{"compound": "the reaction CH3NC(CH3)(O)NCH3* → Me-amd* + O* on Ru(10-15)", "system": "Me-amd: N,N'-dimethylacetamidinate", "method": "rev-vdW-DF2", "remark": "this method missed its lab check", "activation barrier from the adsorbed reactant [eV]": 0.50}
{"compound": "reaction Ni(NO)* → Ni* + NO* on Si-terminated NiSi2(111)", "method": "rev-vdW-DF2", "remark": "this method missed its lab check", "activation barrier from the adsorbed reactant [eV]": 0.53}
{"compound": "reaction Al(hfac)* → Al* + hfac* on Rh(211)", "system": "hfac: hexafluoroacetylacetonate", "method": "optB88-vdW//rev-vdW-DF2", "remark": "the same calculation in rev-vdW-DF2 missed its lab check; a much lower path may exist", "activation barrier from the adsorbed reactant [eV]": 1.68}
{"compound": "Ti(NH3)Br4(a) → Ti(NH3)Br3(a) + Br(a) on TiN(100)-N/Ti", "method": "RPBE//rev-vdW-DF2", "activation barrier from the adsorbed reactant [eV]": 0.67}
{"compound": "SiH3OC(CH3)(CHC(CH3)(O))* → SiH3* + acac* on Ir(211)", "system": "acac: acetylacetonate", "method": "optB88-vdW//rev-vdW-DF2", "remark": "the same calculation in rev-vdW-DF2 missed its lab check; a lower, chelated state may have been missed; the path may rise further; the barrier may be far too high, as the path may not begin at the reactant's lowest pose; it probably has a faster way to split; only an estimate, as no saddle converged; a reactant or product has no intact minimum; further bonds break past the saddle", "activation barrier from the adsorbed reactant [eV]": 0.31}
{"compound": "reaction Mo(C6H6)2* → Mo(cyclo[CCHCHCHCHCH])(C6H6)* + H* on Mo(110) precovered with 1.7 C6H6 per nm²", "system": "slab area 1.75 × 10⁻¹⁴ cm² per cell", "method": "RPBE//rev-vdW-DF2", "remark": "the reactant is unbound in this method, so this means little", "activation barrier from the adsorbed reactant [eV]": 0.71}
{"compound": "the reaction Co(Me-amd)* → Co(CH3NC(CH3)NCH2)* + H* on Co(0001)", "system": "Me-amd: N,N'-dimethylacetamidinate", "method": "optB88-vdW//rev-vdW-DF2", "remark": "the same calculation in rev-vdW-DF2 missed its lab check", "activation barrier from the adsorbed reactant [eV]": 0.67}
{"compound": "reaction Si2Cl6* → SiCl2SiCl3* + Cl* on Si-terminated CoSi2(111) precovered with 2.0 Co(Cp) per nm²", "system": "slab area 1.49 × 10⁻¹⁴ cm² per cell", "method": "rev-vdW-DF2", "remark": "this method missed its lab check on clean surfaces' barriers; the barrier may be too low, as DFT didn't follow the whole path", "activation barrier from the adsorbed reactant [eV]": 0.81, "reverse activation barrier from the separately adsorbed products [eV]": 2.42, "energy of the transition state relative to the gas-phase reactant [eV]": 0.20}
{"compound": "the reaction Al(N(CH3)2)(acac)* → Al(acac)* + N(CH3)2* on Al-terminated RuAl(100)", "system": "acac: acetylacetonate", "method": "RPBE//rev-vdW-DF2", "activation barrier from the adsorbed reactant [eV]": 1.32}
{"compound": "CH2CCHC(ads) → CHCCHC(ads) + H(ads) on Al-terminated θ-phase CuAl2(001)", "method": "optB88-vdW//rev-vdW-DF2", "remark": "the same calculation in rev-vdW-DF2 missed its lab check; the surface itself rearranges", "activation barrier from the adsorbed reactant [eV]": 1.28}
{"compound": "AlF3(a) → AlF2(a) + F(a) on IrAl(110)-Al/Ir", "method": "r2SCAN+rVV10//rev-vdW-DF2", "remark": "the same calculation in rev-vdW-DF2 missed its lab check", "activation barrier from the adsorbed reactant [eV]": 0.88, "energy of the transition state relative to the gas-phase reactant [eV]": -1.61}
{"compound": "NH3(a) → NH2(a) + H(a) on the Ni(111) facet", "method": "optB88-vdW//rev-vdW-DF2", "remark": "the same calculation in rev-vdW-DF2 missed its lab check", "activation barrier from the adsorbed reactant [eV]": 1.32, "energy of the transition state relative to the gas-phase reactant [eV]": 0.33}
{"compound": "reaction Cu(hfac)(cod)* → Cu(CF3C(O)CC(CF3)O)(cod)* + H* on Cu(111)", "system": "cod: 1,5-cyclooctadiene, hfac: hexafluoroacetylacetonate", "method": "rev-vdW-DF2", "remark": "this method missed its lab check; only an estimate, as no saddle converged", "activation barrier from the adsorbed reactant [eV]": 1.16, "energy of the transition state relative to the gas-phase reactant [eV]": 0.14}
{"compound": "the reaction Me-amd* → CH3NC(CH3)NCH2* + H* on Co/Si-terminated CoSi(100)", "system": "Me-amd: N,N'-dimethylacetamidinate", "method": "rev-vdW-DF2", "remark": "this method missed its lab check", "activation barrier from the adsorbed reactant [eV]": 0.72}
{"compound": "decomposition SiClI3* → SiClI2* + I* over MnP-structured RhSi (011), Si termination, axes b < a < c", "method": "optB88-vdW//rev-vdW-DF2", "remark": "the same calculation in rev-vdW-DF2 missed its lab check; a reactant or product has no intact minimum; further bonds break past the saddle", "activation barrier from the adsorbed reactant [eV]": 0.00, "energy of the transition state relative to the gas-phase reactant [eV]": -1.04}
{"compound": "dissociation step *CCCCC → *CCCC + *C on the (111) facet of Al3Sc terminated by both Al and Sc", "method": "r2SCAN+rVV10//rev-vdW-DF2", "remark": "the same calculation in rev-vdW-DF2 missed its lab check", "activation barrier from the adsorbed reactant [eV]": 1.50}